Within HSE06 on r2SCAN geometries, 3C-SiC (F-43m) with Sn on 1.56% of the C sites (7.6×10²⁰ cm⁻³) (periodic array of neutral dopants, at the undoped r2SCAN lattice, no spin-orbit coupling) (remark: this method missed its lab check; other states lie between the host-like edges) is found to have a calculated dopant-induced band-gap change ΔE$_{g}$ between host-derived band edges of 0.116 eV.
4H-SiC:Al (P63mc, 1.56% of C sites, [Al] = 7.6×10²⁰ cm⁻³) (periodically repeated neutral dopants, h site coordinated by 4 Si, r2SCAN lattice constants of the pristine host, site symmetry 3m, no SOC) was studied in r²SCAN (remark: not checked against measurements; another form is close in energy, and other methods may prefer it), where its calculated dopant-induced band-gap change ΔE$_{g}$ between host-derived band edges equals 0.113 eV.
P42/mnm SnO$_{2}$ with [F_O] = 1.7×10²¹ cm⁻³ (3.12% of O sites) (periodic charge-neutral doping, pristine r2SCAN lattice constants, SOC not included) was studied in TASK on r2SCAN geometries (remark: the same calculation in HSE06 missed its lab check), where its calculated dopant-induced band-gap change ΔE$_{g}$ between host-derived band edges equals -0.093 eV.
Within TASK on r2SCAN geometries, heavily Ga-doped 4H-SiC (P6_3mc) with 2.78% substitution on the Si sublattice (1.3×10²¹ cm⁻³) (periodically repeated neutral dopants, h site coordinated by 4 C, r2SCAN lattice constants of the pristine host, site symmetry 3m, no SOC) (remark: the same calculation in HSE06 missed its lab check; another form is close in energy, and other methods may prefer it) is found to have a calculated dopant-induced band-gap change ΔE$_{g}$ between host-derived band edges of -0.063 eV.